Calculated properties

- Ti2VMo6 intermetallic [C2/m]: DFT (r2SCAN) n(Ti 3d) per atom summed over filled states 2.8, band center ε_3d − EF of occupied Ti states -1.61 eV, n(V 3d) per atom summed over filled states 3.8, band center ε_3d − EF of occupied V states -1.53 eV, n(Mo 4d) per atom summed over filled states 5.3, band center ε_4d − EF of occupied Mo states -2.31 eV
- Sr2In4Ga3Al intermetallic [P-4m2]: DFT (r2SCAN) product of resistivity and electron mean free path along the least favourable axis 67.3 ×10⁻¹⁶ Ω m²
- SrCu3 intermetallic [P63/mmc]: DFT (r2SCAN) CIE 1976 lightness 80, a* (CIELAB colour) 2, color parameter b* 7, metric chroma C*ab 7
- C2H3N [Cmc21]: r2SCAN+rVV10 me* (DOS) 1.3 m_0, effective DOS Nc (T = 300 K) 3.8e+19 cm⁻³, energy separation to the next conduction band 0.61 eV, effective mass of a hole (m*h) 2.3 m_0, m*_DOS,h 3.5 m_0, Nv at 300 K 1.6e+20 cm⁻³
- C24H26N4O14 [P-1]: r2SCAN+rVV10 enthalpy of formation -0.40 eV/atom
- CsReO4 [Pnma]: DFT (r2SCAN) CBM effective mass 7.20 m_0
- Ti2Ir3Al2 intermetallic [R-3m]: DFT (r2SCAN) volume 15.6 A^3/atom
- Ra2LaCu2CoO7 [Pmmm]: r2SCAN+U average Bader volume of Ra 25.0 Å3, average Bader volume of La 17.0 Å3, average Bader volume of Cu 10.5 Å3, average Bader volume of Co 12.4 Å3, average Bader volume of O 12.6 Å3